DFT results

sinoite (Si₂N₂O), ε_[100] = +2%, uniaxial
functional: PET-MAD-S 1.6+D3(BJ) (machine-learned potential)
lowest ω_opt(Γ) (< 0 if imaginary): 187.6 cm-1

CoRu in P63/mmc
functional: MACE-MPA-0 (machine-learned potential)
lowest ω_opt(Γ) (< 0 if imaginary): 109.7 cm-1

matlockite-type CaHBr, under biaxial strain of -1% in the (001) plane
functional: SevenNet-l3i5+D3(BJ) (machine-learned potential)
lowest ω_opt(Γ) (< 0 if imaginary): 79.36 cm-1

ordered Sn₀.₅Si₀.₅C in No. 156
functional: DFT (LDA)
lowest ω_opt(Γ) (< 0 if imaginary): 93.71 cm-1

ordered SnHf₀.₅Ti₀.₅O₃ in No. 38
functional: SevenNet-l3i5 (machine-learned potential)
lowest ω_opt(Γ) (< 0 if imaginary): -93.28 cm-1

ordered Hf₀.₅Zr₀.₅Se₂ in No. 164
functional: PBE+D3(BJ)
lowest ω_opt(Γ) (< 0 if imaginary): 26.72 cm-1

θ-Ga₂Cu, under biaxial strain of -0.75% in the (001) plane
functional: vdW-DF-cx
lowest ω_opt(Γ) (< 0 if imaginary): 76.41 cm-1

BaFCl in No. 216
functional: DFT-PBE
lowest ω_opt(Γ) (< 0 if imaginary): 84.48 cm-1

sulvanite-type VCu₃Se₄
functional: WC
lowest ω_opt(Γ) (< 0 if imaginary): 62.11 cm-1

Hf2CrMoN4 in P4mm
functional: PET-OMat-S (machine-learned potential)
remark: not the ground state
lowest ω_opt(Γ) (< 0 if imaginary): 82.67 cm-1

Pt5B4 in P63/mmc
functional: PET-OMat-S (machine-learned potential)
lowest ω_opt(Γ) (< 0 if imaginary): -37.02 cm-1

PtNa₂ in No. 194, under biaxial strain of +0.5% in the (101̄0) plane
functional: MACE-MPA-0 (machine-learned potential)
lowest ω_opt(Γ) (< 0 if imaginary): -34.94 cm-1

ordered ZnS₀.₅Te₀.₅ in No. 160, under biaxial strain of +1.6% in the (0001) plane
functional: DFT-PBEsol
lowest ω_opt(Γ) (< 0 if imaginary): 50.38 cm-1

ordered ZnSe₀.₅Te₀.₅ in No. 160
functional: SevenNet-l3i5 (machine-learned potential)
lowest ω_opt(Γ) (< 0 if imaginary): 45.72 cm-1

HfSrP₂ in No. 166, at p = 2 GPa
functional: SevenNet-l3i5 (machine-learned potential)
lowest ω_opt(Γ) (< 0 if imaginary): 84.03 cm-1

NiCo₂Fe₃ in No. 123
functional: MACE-MPA-0 (machine-learned potential)
lowest ω_opt(Γ) (< 0 if imaginary): 134.5 cm-1

tetragonal TiSrO₃ in No. 140
functional: DFT (LDA)
lowest ω_opt(Γ) (< 0 if imaginary): 23.27 cm-1

RuNi in No. 123
functional: CHGNet 0.3.0 (machine-learned potential)
lowest ω_opt(Γ) (< 0 if imaginary): 135.0 cm-1

CdAu₄Cs₂S₄ in No. 72
functional: PET-MAD-S 1.6 (machine-learned potential)
lowest ω_opt(Γ) (< 0 if imaginary): 16.64 cm-1

TaSiCSn in No. 156
functional: PET-MAD-S 1.6 (machine-learned potential)
lowest ω_opt(Γ) (< 0 if imaginary): -37.56 cm-1

CuAl in No. 166, ε_[0001] = +2.4%, uniaxial
functional: EAM (force field)
lowest ω_opt(Γ) (< 0 if imaginary): 155.2 cm-1

ordered Al₀.₂₅In₀.₇₅ in No. 221
functional: DFT (r2SCAN)
lowest ω_opt(Γ) (< 0 if imaginary): 43.71 cm-1

GaAl₂NAs₂ in No. 156
functional: PET-OMat-S (machine-learned potential)
lowest ω_opt(Γ) (< 0 if imaginary): 57.54 cm-1

cuprite Cu₂O, ε_[110] = +4.5%, uniaxial
functional: MACE-MPA-0 (machine-learned potential)
lowest ω_opt(Γ) (< 0 if imaginary): 48.96 cm-1

ordered Hf₀.₅Zr₀.₅O₂ in No. 115
functional: vdW-DF-cx
lowest ω_opt(Γ) (< 0 if imaginary): 101.3 cm-1

ordered Hg₀.₅Zn₀.₅Te in No. 156
functional: SevenNet-l3i5 (machine-learned potential)
lowest ω_opt(Γ) (< 0 if imaginary): 27.34 cm-1

SiC in P63/mmc
functional: GFN1-xTB (tight binding)
lowest ω_opt(Γ) (< 0 if imaginary): 43.38 cm-1

Co₈PdMg₃ in No. 115
functional: EAM (force field)
lowest ω_opt(Γ) (< 0 if imaginary): 93.56 cm-1

Fe6PtAu in P4/mmm
functional: DFT-PBEsol
lowest ω_opt(Γ) (< 0 if imaginary): 93.03 cm-1

CaF2-type CoSi₂, sheared by +4.5% between the [001] and [110] axes
functional: DFT (r2SCAN)
lowest ω_opt(Γ) (< 0 if imaginary): 326.9 cm-1

BN, 2D slab, biaxial strain ε∥ = +3%
functional: MACE-MPA-0 (machine-learned potential)
lowest ω_opt(Γ) (< 0 if imaginary): 541.5 cm-1

wurtzite MgTe, under biaxial strain of +1.6% in the (112̄0) plane
functional: DFT-PBE
lowest ω_opt(Γ) (< 0 if imaginary): 40.12 cm-1
one-third of the trace of the high-frequency dielectric tensor: 5.489
isotropically averaged refractive index n(λ → ∞): 2.343